{"formula": "L12 YAl3", "sg": "Pm-3m", "xc": "DFT-LDA", "density [g/cm³]": 3.85, "energy above competing phases [meV/atom]": 6, "states at Fermi level [per eV per atom]": 0.29, "lab value": "YAl3 (hexagonal, high-temperature): density 3.6 g/cm³"}
{"formula": "Ca33Mn4SnO38", "sg": "R3", "xc": "r2SCAN+U", "density [g/cm³]": 3.66, "energy above competing phases [meV/atom]": 34}
{"formula": "Sr2PtGe3", "sg": "Pmm2", "xc": "r2SCAN meta-GGA", "density [g/cm³]": 6.58, "energy above competing phases [meV/atom]": 30, "cohesive energy [eV/atom]": 4.28, "states at Fermi level [per eV per atom]": 0.34}
{"formula": "BaCuInS3", "sg": "Pmn2_1", "xc": "r2SCAN+rVV10", "density [g/cm³]": 4.64, "cohesive energy [eV/atom]": 4.20}
{"formula": "Os2TiSi", "sg": "Fm-3m", "xc": "r2SCAN meta-GGA", "density [g/cm³]": 14.02, "energy above competing phases [meV/atom]": -73, "cohesive energy [eV/atom]": 7.10, "states at Fermi level [per eV per atom]": 0.01}
{"formula": "MoSi63", "sg": "P-43m", "xc": "r2SCAN meta-GGA", "density [g/cm³]": 2.39, "energy above competing phases [meV/atom]": 66, "cohesive energy [eV/atom]": 4.64}
{"formula": "HfPt7Cu", "sg": "P312", "xc": "r2SCAN meta-GGA", "density [g/cm³]": 19.33, "energy above competing phases [meV/atom]": 72, "cohesive energy [eV/atom]": 6.07, "states at Fermi level [per eV per atom]": 0.66}
{"formula": "Nb2N3", "sg": "Pnma", "xc": "r2SCAN meta-GGA", "density [g/cm³]": 7.57, "energy above competing phases [meV/atom]": 13, "cohesive energy [eV/atom]": 6.57, "states at Fermi level [per eV per atom]": 0.24}
{"formula": "Ge17Se2", "sg": "P-4m2", "xc": "r2SCAN+rVV10", "density [g/cm³]": 5.22, "energy above competing phases [meV/atom]": 30, "cohesive energy [eV/atom]": 3.94}
{"formula": "Y8SiTe7Br2", "sg": "P-1", "xc": "r2SCAN+rVV10", "density [g/cm³]": 5.46, "energy above competing phases [meV/atom]": 40, "cohesive energy [eV/atom]": 4.96, "states at Fermi level [per eV per atom]": 0.33}
{"formula": "Hf3CuC2", "sg": "P63/mmc", "xc": "r2SCAN meta-GGA", "density [g/cm³]": 11.96, "energy above competing phases [meV/atom]": 110, "cohesive energy [eV/atom]": 7.07, "states at Fermi level [per eV per atom]": 0.54}
{"formula": "K3AuO2", "sg": "Ibam", "xc": "r2SCAN meta-GGA", "density [g/cm³]": 4.70, "energy above competing phases [meV/atom]": 47, "cohesive energy [eV/atom]": 3.06}